Computed values

Calculations on a (10-10)-oriented surface of RuAl6Si2 (P-62m, No. 189) (17.5 Å slab) with DFT-PBEsol yield a density of states within about 0.2 eV of the Fermi energy of 0.262 states/eV per atom.

With HSEsol, we obtain for the (001) surface of V2Se3 (P-1) (7.8 Å film) (remark: not the ground state) a maximum local spin moment of 2.199 Bohr magnetons.

With DFT (LDA), we obtain for PdAg8 (I4/mmm) a density of states within about 0.4 eV of the Fermi energy of 0.244 states/eV per atom.

Calculations on Hf2TiS4Se2 (C2/m) with GW (G0W0 from r2SCAN) yield a theoretical bandgap energy of 1.2 eV.

Calculations on a (111)-oriented surface of Ti2Rh6B (Fm-3m, No. 225) (4.5 Å slab) with HISS yield a work function of 5.0 eV.

With SevenNet-l3i5 (machine-learned potential), we obtain for a (010)-oriented surface of Zr2S3 (C2/m, No. 12) (5.4 Å slab) a surface energy per unit area of 0.6 J/m^2.

With DFT (LDA), we obtain for a (110)-oriented surface of Y5Ru4Ga (P4/mmm, No. 123) (9.6 Å slab) (remark: doubtful: it includes the strain energy of another functional's geometry) a surface energy per unit area of 1.7 J/m^2.

With DFT-r2SCAN, we obtain for the (11-20) surface of Ta2NbVN4 (P-6m2) (5.8 Å film) a work function of 4.2 eV.

Calculations on Zn on the Ge site (ZnGe) in spinel Ni2GeO4 (on 1 of 4 sublattice sites) with DFT-r2SCAN yield a total spin magnetic moment of the cell of 14 Bohr magnetons and a maximum local spin moment of 1.616 Bohr magnetons.

Calculations on a (010)-oriented surface of MgCd2Hg2Te5 (Imm2, No. 44) (6.9 Å slab) with DFT-HSE06 yield an ionization potential (IP) of 5.5 eV.

With DFT-PBEsol, we obtain for Hf2VMo3Si3 (Amm2, No. 38) a density of states within about 0.4 eV of the Fermi energy of 0.797 states/eV per atom and an energy relative to the composition-weighted average of HfMoSi and VMoSi in their P-62m forms of 24.64 meV atom⁻¹.

Calculations on NiAs-type CoSb with HISS yield a theoretical bandgap energy of 0.0 eV.

With AM05, we obtain for a neutral vacant Au site (VAu) (4-fold site) in YAu2GaAl (P4/nmm, No. 129) (30-atom simulation cell, with respect to the elemental phases) (remark: doubtful: it includes the strain energy of another functional's geometry) an E_form of 1.3 eV.

Calculations on a (110)-oriented surface of YbAu2 (I4/mmm, No. 139) (7.8 Å slab) with DFT-r2SCAN yield a surface energy per unit area of 0.8 J/m^2.

With DFT-r2SCAN, we obtain for neutral antisite Zr on the Ti sublattice (ZrTi) in Zr2TiMoC4 (C2/m, No. 12) (32-atom simulation cell, with respect to the elemental phases) an E_form of 0.2 eV.

With DFT (LDA), we obtain for a nanosheet of 1T-TaTe2 (P-3m1, No. 164) (4 monolayers) a density of states within about 0.2 eV of the Fermi energy of 0.622 states/eV per atom.